Computed values

## unsupported 3-cation-layer HfO2 (111) slab cleaved from the centrosymmetric orthorhombic Pbcn phase, indexed with a = 4.9 Å, b = 5.7 Å, c = 5.2 Å, no adsorbates
r2SCAN+rVV10 results
remark: the same calculation in HSE06 missed its lab check; it may have no barrier to the lower form; only metastable; the k-mesh can miss a band edge
ionisation potential from the bulk valence band maximum averaged over the two faces: 7.85 eV

## InGaZnO4 (P2/m, No. 10), Zn monovacancy paired with a Sn substitutional on Ga, cation-ordered structure, lowest-energy configuration for each charge state
DD-r2SCAN results
remark: not checked against measurements
trace of the relaxation volume tensor for q = -1, EF at the VBM: 6.4 Å3
relaxation volume ΔV_rel of the -1 charge state, Fermi energy at the conduction band edge: 2.7 Å3
gradient of formation energy against tensile biaxial strain, (001) plane, charge -1, p-type limit (EF at VBM): -147 meV/%
dE_f/dε (uniaxial stress ∥ [100], tensile ε > 0, q = -1, EF = E_VBM): -45 meV/%